Q: What does HSE06 + Boltzmann transport with a constant mean free path give for YAuSn (P63mc) (r2SCAN structure) (remark: not checked against measurements)?
A: The transverse ordinary magnetoresistance Δρ/ρ_0 (three-axis mean, B × mean free path = 100 T·nm) is 1.8 %, the transverse ordinary magnetoresistance Δρ/ρ_0 (three-axis mean, B × mean free path = 1000 T·nm) is 110 %, the longitudinal orbital MR (three-axis average, field × mean free path = 100 T nm) is 0.27 % and the longitudinal orbital MR (three-axis average, field × mean free path = 1000 T nm) is 7.8 %.

Q: What does HSE06 + Boltzmann transport with a constant mean free path give for Heusler Ni2ZrGa (Fm-3m) (r2SCAN structure) (remark: not checked against measurements; the lattice has imaginary phonons at 295 K in one or more functionals)?
A: The transverse ordinary magnetoresistance Δρ/ρ_0 (three-axis mean, B × mean free path = 100 T·nm) is 1.6 %, the transverse ordinary magnetoresistance Δρ/ρ_0 (three-axis mean, B × mean free path = 1000 T·nm) is 39 %, the longitudinal orbital MR (three-axis average, field × mean free path = 100 T nm) is 1.2 % and the longitudinal orbital MR (three-axis average, field × mean free path = 1000 T nm) is 17 %.

Task: estimate the r²SCAN + SOC + Boltzmann transport with a constant mean free path result for NbNiAs (Pnma) (r2SCAN structure, axes b < a < c) (remark: not checked against measurements).
Answer: transverse ordinary magnetoresistance Δρ/ρ_0 (three-axis mean, B × mean free path = 100 T·nm) 8.0 %, transverse ordinary magnetoresistance Δρ/ρ_0 (three-axis mean, B × mean free path = 1000 T·nm) 210 %, longitudinal orbital MR (three-axis average, field × mean free path = 100 T nm) 3.4 % and longitudinal orbital MR (three-axis average, field × mean free path = 1000 T nm) 34 %

Task: estimate the r²SCAN + Boltzmann transport with a constant mean free path result for D024 HfPt3 (P63/mmc) (r2SCAN structure) (remark: not checked against measurements).
Answer: transverse ordinary magnetoresistance Δρ/ρ_0 (three-axis mean, B × mean free path = 100 T·nm) 1.5 %, transverse ordinary magnetoresistance Δρ/ρ_0 (three-axis mean, B × mean free path = 1000 T·nm) 70 %, longitudinal orbital MR (three-axis average, field × mean free path = 100 T nm) 0.27 % and longitudinal orbital MR (three-axis average, field × mean free path = 1000 T nm) 5.3 %

Q: What does HSE06 + Boltzmann transport with a constant mean free path give for SrCa2In2Ge (Cmcm) (r2SCAN structure, axes a < b < c) (remark: not checked against measurements)?
A: The transverse ordinary magnetoresistance Δρ/ρ_0 (three-axis mean, B × mean free path = 100 T·nm) is 0.60 %, the transverse ordinary magnetoresistance Δρ/ρ_0 (three-axis mean, B × mean free path = 1000 T·nm) is 29 %, the longitudinal orbital MR (three-axis average, field × mean free path = 100 T nm) is 0.36 % and the longitudinal orbital MR (three-axis average, field × mean free path = 1000 T nm) is 15 %.

Task: estimate the HSE06 + Boltzmann transport with a constant mean free path result for Y2Au2In (P4/mbm) (r2SCAN structure) (remark: not checked against measurements).
Answer: transverse ordinary magnetoresistance Δρ/ρ_0 (three-axis mean, B × mean free path = 100 T·nm) 3.2 %, transverse ordinary magnetoresistance Δρ/ρ_0 (three-axis mean, B × mean free path = 1000 T·nm) 61 %, longitudinal orbital MR (three-axis average, field × mean free path = 100 T nm) 2.3 % and longitudinal orbital MR (three-axis average, field × mean free path = 1000 T nm) 25 %

Task: estimate the r²SCAN + Boltzmann transport with a constant mean free path result for Mg2Rh (I4/mmm) (r2SCAN structure) (remark: not checked against measurements).
Answer: transverse ordinary magnetoresistance Δρ/ρ_0 (three-axis mean, B × mean free path = 100 T·nm) 0.48 %, transverse ordinary magnetoresistance Δρ/ρ_0 (three-axis mean, B × mean free path = 1000 T·nm) 18 %, longitudinal orbital MR (three-axis average, field × mean free path = 100 T nm) 0.20 % and longitudinal orbital MR (three-axis average, field × mean free path = 1000 T nm) 9.0 %

Q: What does LAK + Boltzmann transport with a constant mean free path give for Re2C (P63/mmc) (r2SCAN structure) (remark: not checked against measurements)?
A: The transverse ordinary magnetoresistance Δρ/ρ_0 (three-axis mean, B × mean free path = 100 T·nm) is 0.12 %, the transverse ordinary magnetoresistance Δρ/ρ_0 (three-axis mean, B × mean free path = 1000 T·nm) is 7.8 %, the longitudinal orbital MR (three-axis average, field × mean free path = 100 T nm) is 0.038 % and the longitudinal orbital MR (three-axis average, field × mean free path = 1000 T nm) is 2.5 %.